crystal; symmetry; theory; result
MgCdZn2SeS3; Cm; PBEsol; "mean distance from Se to its 4 nearest neighbours 2.491 Å; mean distance from S to its 4 nearest neighbours 2.415 Å"
Li8SeS3O16; P1; r2SCAN; mean distance from Se to its 4 nearest neighbours 1.641 Å
Be6TeSe5; Cm; LDA; "mean distance from Se to its 4 nearest neighbours 2.218 Å; mean distance from Te to its 4 nearest neighbours 2.366 Å"
Mg2SeS; Cm; PBEsol; "mean distance from Se to its 4 nearest neighbours 2.566 Å; mean distance from S to its 4 nearest neighbours 2.452 Å"
TiSn3S4Te2Se2; Cm; PBEsol; mean distance from Se to its 4 nearest neighbours 2.850 Å
CdZnSeS; I2_12_12_1; PBE; mean distance from Se to its 4 nearest neighbours 2.579 Å
Be2Zn6S6TeSe; Pm; PBEsol; "mean distance from Se to its 4 nearest neighbours 2.349 Å; mean distance from Te to its 4 nearest neighbours 2.475 Å"
Hg3Zn3Te4Se2; Cm; PBEsol; "mean distance from Se to its 4 nearest neighbours 2.568 Å; mean distance from Te to its 4 nearest neighbours 2.726 Å"
Cu2SeO5; C2/m; PBE; mean distance from Se to its 4 nearest neighbours 1.688 Å
Nb4P4Se3S; C2; PBEsol; "mean distance from Se to its 4 nearest neighbours 2.688 Å; mean distance from S to its 4 nearest neighbours 2.632 Å"
Cu3TaSe2S2; Cmm2; PBEsol; mean distance from Se to its 4 nearest neighbours 2.453 Å
CdHgZn2Se4; Pm; PBEsol; mean distance from Se to its 4 nearest neighbours 2.546 Å
Ta3Se4; C2/m; PBE; mean distance from Se to its 4 nearest neighbours 2.655 Å